Na4Ga3Ge3O12(BH4) sodalite by r2SCAN → electric field gradient V_zz at Na 0.134 ×10²¹ V/m², asymmetry parameter of the electric field gradient at Na 0.00, modulus of the sodium nuclear quadrupole coupling e²Qq/h 0.337 MHz, highest pure quadrupole resonance frequency of sodium 0.168 MHz, electric field gradient V_zz at Ga -0.47 ×10²¹ V/m², asymmetry parameter of the electric field gradient at Ga 0.00